| compound | symmetry | method | mean first-shell distance at the Zn site [Å] |
|---|---|---|---|
| Zn3PBrI2 | Pm | DFT (r2SCAN) | 2.508 |
| Zn2OS | Cm | DFT (r2SCAN) | 2.074 |
| SnZnSeTe | Pm | DFT (PBEsol) | 2.392 |
| Zn4TeS3 | Pm | r2SCAN+rVV10 | 2.728 |